DFT results

Formula & Space group & Method & Remark & Mixing energy relative to Na2SnF6 and Na2SnCl6 in the P-31m structure [meV/atom] \\
\hline
SnNa2Cl5F & Cm & r2SCAN+D3(BJ)-ATM & doubtful: the cell and its end members may not have kept one structure & 13.68 \\